Calculated properties

compound  symmetry  functional  energy of formation [eV/atom]  lab value
TmMn6Ge6  P6/mmm, no. 191  r²SCAN  -0.29  -
La36W5SbO72  P-1, no. 2  r²SCAN  -3.46  -
CaNi4O8  R-3m, no. 166  r²SCAN+U  -1.27  -
SrMg4Sn2  P42/mnm, no. 136  r²SCAN  -0.38  -
K3BN2  P21/c, no. 14  r²SCAN  -0.57  -
LiMgGa4  P-3m1  r²SCAN  -0.12  -
Hf3V2Ga6  Pmmn, no. 59  r²SCAN  -0.49  -
RbMn4Se8  R-3m, no. 166  r²SCAN  -0.81  -
Hf2AlC MAX phase  P63/mmc, no. 194  r²SCAN  -0.77  -
AuIn3P2Te2  P-4m2, no. 115  r²SCAN+rVV10  -0.27  -
WMo2O6  P42/mnm, no. 136  r²SCAN  -2.05  -
schreibersite (Fe3P)  -  r²SCAN  -0.26  formation enthalpy = -164 kJ/mol, or -0.425 eV/atom (298 K)
NaScSnO4  Pmc21, no. 26  r²SCAN+rVV10  -2.67  -
Ni2HfSb  P63/mmc, no. 194  r²SCAN+rVV10  -0.56  -
CeFe9Si4  I4/mcm  r²SCAN  -0.29  -
Sc3RuC4  Immm, no. 71  r²SCAN  -0.58  -
Sm3Co2Ge3  Cmcm, no. 63  r²SCAN  -0.69  -
ScMo2Al4  I4/mmm, no. 139  r²SCAN  -0.40  -
OsSi15B8P8  C2, no. 5  r²SCAN  -0.15  -
YHfN2  R-3m, no. 166  LDA  -2.15  -
WRh31  Pm-3m, no. 221  r²SCAN  -0.03  -
Ag8MgAs7Se16  P-1, no. 2  r²SCANh  -0.18  -
AlSiTe3  P-31m  r²SCAN+rVV10  -0.32  -
KZn4Sb3O12  R3  r²SCAN  -1.68  -
HgGeS  P21/m  r²SCAN+rVV10  -0.12  -
Mn3Ge5Br16  C2/m, no. 12  r²SCAN  -0.81  -
SrHgSiS4  Ama2, no. 40  HSE06  -1.11  -
SnNb2O6  C2/c, no. 15  r²SCAN+rVV10  -2.64  -
Ti4AgN2  Cmcm, no. 63  r²SCAN  -1.14  -
TaNi2Ru  Cmcm, no. 63  r²SCAN  -0.32  -
PbZn11Mo12O48  C2  r²SCANh  -1.94  -
ordered BeGe0.0625Si0.9375As2  I-4, no. 82  r²SCANh  -0.31  -